Formula  Symmetry  Case  Functional  Remark  Result
the aqueous cleavage of the Si-O bond of Si(OH)F2-OH by HF2⁻  -  3 further explicit waters, etchant at 1 mol/L, associative path  ωB97M-V/SMD//B3LYP-D4  this method missed its lab check; the change with temperature is unreliable  largest free energy barrier at 80 °C measured from the reactants or any preceding minimum 31.5 kJ mol⁻¹; log10(k_Eyring/s⁻¹) per bond at 80 °C with 1 mol/L etchant 8.2
aqueous oxidation of the Si-As bond of SiF3-AsH2 (a cluster model of arsenic-doped silicon) by HO2⁻  -  microsolvated by 3 additional H2O, etchant at 1 M, multistep oxidative route, not the lowest identified  LC-ωPBE-D3(BJ)/SMD//B3LYP-D4  this method missed its lab check; rough, as a constrained structure stands in for a saddle  largest free energy barrier at 25 °C measured from the reactants or any preceding minimum 83.3 kJ mol⁻¹
corundum (aluminium oxide)  -  Al-site Mg complexed with Al-site Mg, charge 0, spin 1, about Ci symmetry, nucleus: Al with 6 O at 1.83 to 2.01 Å, 1.84 Å from the atom with the most spin, mean of 2 alike  PBEsol on HSE06 geometries  -  quadrupole coupling constant CQ(²⁷Al) 3.47 MHz; site spin magnetisation (Voronoi-cell integration) -0.004 electrons
hexagonal cobalt (Co)  P63/mmc  step running along the [0001] direction on the (10-10) facet, monolayer-high step on the unreconstructed (2-1-10) vicinal surface, 3.7 Å wide terraces with closely spaced top two planes, edge termination second lowest in PBEsol energy, with 5-fold coordinated Co as its least coordinated atom  RPBE on rescaled PBEsol geometries  the same calculation in r2SCAN+rVV10 missed its lab check  E_step per period along the step 909 meV; step energy per unit length 223.4 meV/Å
aluminum nitride (AlN)  -  Al-site Hf complexed with N-site O, q = -1, point group Cs  RPBE at r2SCAN's lattice  -  average O–Al bond length over 2 bonds to the defect O 1.789 Å
amorphous mixed oxide of indium, gallium and zinc in the atomic proportions 3:2:1  -  O atom (bonded to 2 In and 1 Ga; 3.58 Å from the defect) at an O vacancy (charge 0; the missing O was bonded to 1 In and 2 Ga; nearest metals Ga at 1.5 Å, Ga at 1.7 Å, In at 2.7 Å, Ga at 3.3 Å and Zn at 3.6 Å)  LAK on r2SCAN geometries  such values missed their lab check; a learned potential made the glass  ¹⁷O quadrupole coupling C_Q (eQV_zz/h) 3.96 MHz
the aqueous cleavage of the Si-O bond of Si(OH)3-OH by water  -  1 further explicit water, in pure water, associative path  DLPNO-CCSD(T)/CBS//B3LYP-D4 plus ωB97M-V/SMD solvation  this method missed its lab check  largest free energy barrier at 25 °C measured from the reactants or any preceding minimum 115.0 kJ mol⁻¹; log10(k_Eyring/s⁻¹) per bond at 25 °C in pure water -7.4
rutile stannic oxide  P42/mnm  Sn-site Pd, charge -1, spin 1/2, about C2h symmetry, nucleus: Sn with 6 O at 2.05 to 2.09 Å, 3.68 Å from the atom with the most spin, mean of 2 alike  PBEsol on HSE06 geometries  rough, as it's sensitive to the k-mesh; the isotropic part lacks core polarization  isotropic component of the tin-119 hyperfine tensor -136 MHz; ¹¹⁹Sn dipolar hyperfine coupling T (A∥ = a_iso + 2T) -0.87 MHz
clean Pt(111)  -  surface Pt atom (bonded to 9 Pt, and to Cl and Ti of the adsorbate; 0.1 Å above the adsorbate-free surface's top heavy atom; one of 2 alike) beside the adsorbed product of the step TiCl4 → TiCl3* + Cl*, surface coverage 0.94 nm⁻²  PBEsol ΔSCF on r2SCAN+rVV10 geometries  its lab check passed, but had no case like this; the program warned about the relaxation's electronic state; the product may have lower forms  Pt 4f7/2 core-level binding energy relative to EF (calibrated against one experimental peak) 70.85 eV; XPS chemical shift of Pt 4f7/2 from the substrate component -0.21 eV
amorphous oxide of Ga and Zn in the atomic ratio 1:1  -  O atom (of a hydroxyl; neighbours Ga at 1.89 Å (which has 4 O), Ga at 2.15 Å (5 O); H at 0.999 Å; 1.0 Å from the defect) at interstitial H (charge +1; as a hydroxyl; nearest metals Ga at 2.4 Å, Zn at 2.6 Å, Zn at 2.6 Å, Ga at 2.6 Å and Zn at 2.7 Å), 1 eV smearing, energy calibration from the experimental ZnO peak position  r2SCAN with a full core hole  not checked against measurements; a learned potential made the glass  O K-edge XAS peak cross-section (1st of 2 peaks) 0.82 Mb; O K-edge XANES peak height (absolute cross section, 2nd of 2 peaks) 1.46 Mb
aqueous [Mg(C10H12N2O8)(H2O)]²⁻  -  distorted octahedral, singlet, ligand bound by 2 amine N and 3 carboxyl O; ligand, in any protonation state: ethylenediaminetetraacetate  B3LYP-D4/C-PCM with no outer waters  -  shortest distance from Mg to a coordinated carboxyl O atom 2.037 Å; greatest interatomic distance between magnesium and a carboxyl oxygen bonded to it 2.065 Å; d_min(Mg–Namine) 2.218 Å; d_max(Mg–N_amine) 2.335 Å; bond length R(Mg–OH₂) 2.049 Å
hexagonal tantalum mononitride (TaN)  P-62m  Ta-site La, lowest-energy inequivalent site  RPBE on r2SCAN geometries  not checked against measurements; may not be converged with the cell's size  solution energy of La relative to bulk La and bulk Ta 1.77 eV
macedonite (lead titanium oxide)  -  Ti-site Au  r2SCAN with HSE06 band edges  spin-orbit coupling matters here, and is left out; less sure for a partly filled d or f shell; the host's gap is unsure  (-/3-) CTL above the VBM 1.18 eV; (-/3-) CTL below the CBM 1.87 eV
wet HF2⁻ etch of the Si-B bond of SiF3-BH3⁻ (boron-doped Si cluster)  -  explicit solvation by 3 further H2O, 1 mol dm⁻³ etchant, by an associative mechanism  LC-ωPBE-D3(BJ)/SMD//B3LYP-D4  this method missed its lab check; continuum solvation is poor at so high a charge  largest free energy barrier at 25 °C measured from the reactants or any preceding minimum 109.3 kJ mol⁻¹; log10(k_Eyring/s⁻¹) per bond at 25 °C with 1 mol/L etchant -6.4
Mn2/MoS2 monolayer, freestanding, with 1 in 16 top S atoms vacant  -  lowest-energy structure found, unreacted with the surface  PBEsol  the same calculation in r2SCAN+rVV10 missed its lab check; each separated part has a vacancy of its own; the flat form isn't level  binding energy per atom relative to isolated adatoms (positive = bound) -0.91 eV; energy to remove one atom from the cluster as an isolated adatom -1.81 eV
cubic ruthenium monosilicide (RuSi)  Pm-3m  Ge dissolved, element-rich limits at μi = μi(pure element) or where a vacancy formation energy reaches zero, other compounds neglected  optB86b-vdW on r2SCAN geometries  not checked against measurements  equilibrium activation energy for diffusion by the interstitial mechanism, relative to its most stable site (Ru-rich limit) 7.51 eV; equilibrium activation energy for diffusion by the interstitial mechanism, relative to its most stable site (Si-rich limit) 6.91 eV